Computed values

Formula  Case  Theory  Remark  Result
O in place of one N atom in the top plane of the N-terminated ε-TaN(10-11) surface  -  RPBE on rescaled rev-vdW-DF2 geometries  the same calculation in rev-vdW-DF2 missed its lab check on pure metals  substitution energy (O taken from gaseous H2O minus H2, N returned to gaseous NH3 minus 3/2 H2) -0.79 eV; segregation energy (from the like site 4.8 Å deep, negative if this site is favored) -1.36 eV
substitutional Hf at a site 5.4 Å below the Cu(100) surface  -  rev-vdW-DF2  this method missed its lab check on pure metals  substitution energy (Hf taken from solid Hf, Cu returned to solid Cu) 0.13 eV
stepped Rh(211) with one Rh atom at a depth of 2.2 Å replaced by Ti  -  rev-vdW-DF2  this method missed its lab check on pure metals  substitution energy (Ti taken from solid Ti, Rh returned to solid Rh) -2.73 eV; segregation energy (from the like site 4.5 Å deep, negative if this site is favored) -0.48 eV
N_Sc defect 0.2 Å beneath the Al/Sc-terminated (111) surface of Al3Sc  nitrogen relaxes away from the ideal site  BEEF-vdW on rescaled rev-vdW-DF2 geometries  the same calculation in rev-vdW-DF2 missed its lab check on pure metals; run without spin, though it may be magnetic; metastable, as a structure with a displaced host atom lies lower  substitution energy (N taken from gaseous NH3 minus 3/2 H2, Sc returned to solid Sc) 2.16 eV; segregation energy (from the like site 4.9 Å deep, negative if this site is favored) -0.40 eV